{"formula": "Cd3SSe2", "sg": "Immm, orthorhombic", "case": "(001) facet, thickness t = 5.9 Å", "xc": "DFT (LDA)", "remark": "doubtful: it includes the strain energy of another functional's geometry", "E_surf [J/m²]": 0.7}
{"formula": "SnZnS2", "case": "sheet", "xc": "hybrid DFT (HSE06)", "remark": "doubtful", "electron affinity [eV]": 4.2}
{"formula": "orthorhombic Ag3Sn", "xc": "RPBE", "density of states within about 0.4 eV of the Fermi energy [states/eV per atom]": 0.271}
{"formula": "ordered Ta0.5Nb0.5As0.5P0.5", "sg": "Imm2, orthorhombic", "case": "silicon replacing phosphorus (Si_P), 11.1% Si doping", "xc": "DFT-PBE", "density of states within about 0.4 eV of the Fermi energy [states/eV per atom]": 0.265}
{"formula": "GaAlN2", "sg": "Pmn21", "case": "(100) surface, 4.7 Å film", "xc": "DFT-PBEsol", "ionization potential [eV]": 5.5}
{"formula": "rock-salt CsI", "case": "(001) facet, thickness t = 3.8 Å", "xc": "DFT (LDA)", "electron affinity [eV]": 0.7, "observed": "CsI (Pm-3m): electron affinity 0.1 eV"}
{"formula": "Ta2NbCN2", "sg": "Amm2, orthorhombic", "case": "(010) facet, thickness t = 4.6 Å", "xc": "BLYP", "calculated bandgap energy [eV]": 0.0}
{"formula": "Zr2SeTe3", "sg": "P3m1", "case": "neutral Cu interstitial, 24-atom cell", "xc": "PBE+D3(BJ)", "maximum atomic displacement in the host lattice [Å]": 0.078}
{"formula": "V6FeNi", "sg": "Pm-3", "xc": "WC", "density of states within about 0.4 eV of the Fermi energy [states/eV per atom]": 0.971}
{"formula": "ZrVC2", "sg": "R-3m, rhombohedral", "case": "(10-10) facet, thickness t = 5.4 Å", "xc": "DFT-PBE", "WF [eV]": 3.5}
{"formula": "NbSnPtSe5S", "case": "two-dimensional structure", "xc": "optB88-vdW", "remark": "doubtful", "density of states within about 0.4 eV of the Fermi energy [states/eV per atom]": 0.336}
{"formula": "Ti4Nb3Al9", "sg": "P4/mmm, tetragonal", "case": "neutral niobium vacancy defect (Vac_Nb) (site 2 of 2), cell size N_atoms = 32", "xc": "DFT (r2SCAN)", "mean radial displacement of the defect's first coordination shell (positive outward) [Å]": -0.035, "maximum atomic displacement in the host lattice [Å]": 0.073}
{"formula": "Zr3CN2", "sg": "P-3m1", "case": "(10-10) surface, 11.3 Å film", "xc": "DFT (LDA)", "WF [eV]": 3.9}
{"formula": "ordered W0.5Mo0.5C", "sg": "Pmm2, orthorhombic", "case": "neutral carbon vacancy defect (Vac_C) (next to 4 Mo and 2 W), cell size N_atoms = 32", "xc": "DFT-PBEsol", "remark": "doubtful", "density of states within about 0.4 eV of the Fermi energy [states/eV per atom]": 0.263}
{"formula": "hexagonal CdTe", "case": "(10-10) facet, thickness t = 12.1 Å", "xc": "DFT-PBE", "mean NN distance [Å]": 2.816, "slab thickness between the outermost nuclei [Å]": 10.00, "minimum distance between any two atoms [Å]": 2.744}
{"formula": "In2PSb", "sg": "R3m", "case": "(11-20) surface, 6.7 Å film", "xc": "SevenNet-0 (machine-learned potential)", "E_surf [J/m²]": 0.3}